Calculated properties

GLLB-SC run on ordered Cd0.5Zn0.5Se0.5Te0.5 [R3m], under biaxial strain of +0.8% in the (10-10) plane finished: calculated Eg^dir = 1.268 eV
rVV10 run on HfSeTe [P3m1] (remark: without LO-TO splitting) finished: top zone-centre optical mode = 192 cm^-1
rev-vdW-DF2 run on BaCaZnSe3 [Cmcm] finished: average electron effective mass = 0.43 mₑ
r2SCAN+D3(BJ) run on WTiS2Se2 [P-6m2] finished: average volume per atom = 20 Å³/atom
MS1 run on Ca2MgNP [P4/mmm] (remark: doubtful: the gap is so narrow that the bands may be crossed or inverted) finished: calculated Eg^dir = 0.051 eV
PBEsol run on Ba3InO5 [I4/mcm] finished: K0 = 70 GPa
TPSSh run on Cu6AsN [Fm-3m] (remark: doubtful: the cell and its end members may not have kept one structure) finished: formation energy referenced to the Pm-3m phases of Cu3N and Cu3As = 20.66 meV atom⁻¹
revTPSS run on CsCl-type IrAl, -2.25% strain along [001], no Poisson relaxation finished: N(E) within ~0.2 eV of EF = 0.302 states/eV per atom, average band velocity magnitude at EF = 3.362 10⁵ m/s, strain-induced change in total energy = 9.549 meV atom⁻¹, tension-positive uniaxial stress = -10.13 GPa